Computed values

[DFT (r2SCAN)] dinickel silicide (Ni₂Si) (Pnma), Li solute, chemical-potential range limited by precipitation of the pure elements or by vacancies forming spontaneously, without other compounds as competing phases (remark: this method missed its lab check): Q (V_Ni mechanism, equilibrium, Ni-rich, from the most stable site) = 3.42 eV, Q (V_Ni mechanism, equilibrium, Si-rich, from the most stable site) = 1.65 eV
[RPBE on r2SCAN geometries] nickel disilicide (NiSi₂) (Fm3̄m), Os solute, chemical-potential range limited by precipitation of the pure elements or by vacancies forming spontaneously, without other compounds as competing phases (remark: the same calculation in r2SCAN missed its lab check): Q (V_Ni mechanism, equilibrium, Ni-rich, from the most stable site) = 6.15 eV, Q (V_Ni mechanism, equilibrium, Si-rich, from the most stable site) = 5.21 eV